Calculated properties

crystal, system, functional, remark, result
interstitial molecular O2 in amorphous gallium zinc oxide (Ga:Zn = 1:1), "adjacent to a void, where the 0 charge state is a spin-triplet O2 molecule with one O coordinated to Zn at 2.36 Å and the other to no cation, E_F at the conduction band edge, with respect to gaseous O2", HSE06, "a learned potential made the glass; not checked against measurements, and a related check on crystals missed; without dispersion; one site in one model", defect formation energy E^f[X^q] for q = 0 0.88 eV; defect formation energy E^f[X^q] for q = -1 -0.20 eV; defect formation energy E^f[X^q] for q = -2 -1.01 eV
interstitial H in the near-interface region of the Al2SiO5/GaN(0001) system, "3.9 Å into the GaN from interface 1, the Ga face, (0001), of GaN against Al2SiO5, bonded to 1 N at charge +1, bonded to 3 Ga at charge -1, Fermi level at the VBM of GaN, against H2 molecules", HISS, one site in one model; its depth differs with its charge; not checked against measurements, E^f (q = -1) 5.49 eV
atomic O adsorbed on Al/Cu-terminated η2-CuAl(001) (axes b < c < a), -, RPBE//rev-vdW-DF2, the same calculation in rev-vdW-DF2 missed its lab check, formation energy w.r.t. H2O(g) + H2(g) -0.94 eV
"RhCl2 adsorbed on the I-precovered (4.9 nm⁻²), Al/Rh-terminated RhAl(110) surface", surface cell area 1.01 nm², optB88-vdW//rev-vdW-DF2, the same calculation in rev-vdW-DF2 missed its lab check on clean surfaces, formation energy w.r.t. Rh(s) + HCl(g) + H2(g) -0.87 eV; ΔE_ads relative to the clean surface (positive = weaker adsorption) 0.90 eV
adsorbed CH2 on Al/Ru-terminated RuAl(110), -, RPBE//rev-vdW-DF2, the same calculation in rev-vdW-DF2 missed its lab check, formation energy w.r.t. CH4(g) + H2(g) 1.08 eV
Si vacancy near the SiO2 interface with fully relaxed (001)-oriented Si0.75Ge0.25, "1.2 Å into the Si0.75Ge0.25 from interface 1, at a site bonded to 1 Ge + 1 O + 2 Si, Fermi level at the VBM of Si0.75Ge0.25, against Si", HISS, one site in one model; includes a wider rearrangement of the stack; the carrier is trapped on other atoms nearby; its rebonding leaves an atom further out short of a bond; not checked against measurements, E^f (q = +1) 2.79 eV
"C-site vacancy close to the SiO2/4H-SiC interface, model 3 with SiO2 on both polar faces", "5.8 Å into the 4H-SiC from interface 2, the C face, (000-1), of 4H-SiC against SiO2, at a site bonded to 4 Si, Fermi level at the VBM of 4H-SiC, against graphite", r2SCAN, one site in one model; not checked against measurements, E^f (q = +2) 2.41 eV; E^f (q = +1) 3.48 eV; E^f (q = 0) 4.78 eV; E^f (q = -1) 7.10 eV; E^f (q = -2) 9.44 eV
cyclo[CCCH2CH2CCH(O)CH2CH2] adsorbed on Ir(100), -, rev-vdW-DF2, this method missed its lab check, "formation energy relative to H2O(g), CH4(g) and H2(g) 6.08 eV"
In-on-Hf substitutional defect near the amorphous HfO2/amorphous InGaZn4O7 heterointerface, "in a-HfO2 at 0.6 Å from interface 2, site with 7 bonds to O, E_F set at the a-InGaZn4O7 valence-band edge, against tetragonal In and hcp Hf phases", HISS, one site in one model; not converged with the cell's size; a hybrid's energy for a metal is a doubtful reference; not checked against measurements, E^f (q = +1) 5.92 eV; E^f (q = 0) 8.50 eV; E^f (q = -1) 9.83 eV
adsorbed HfH(NH) on Hf/N-terminated HfN(100), -, r2SCAN+rVV10//rev-vdW-DF2, the same calculation in rev-vdW-DF2 missed its lab check, formation energy w.r.t. Hf(s) + NH3(g) + H2(g) -1.41 eV
cyclo[CCH(O)CHCHCH] adsorbed on Cu(111), -, rev-vdW-DF2, this method missed its lab check, "formation energy relative to H2O(g), CH4(g) and H2(g) 7.45 eV"
CH3C(CH)(CH3)NH2 on W(110), -, rev-vdW-DF2, this method missed its lab check, "formation energy relative to CH4(g), NH3(g) and H2(g) 1.25 eV"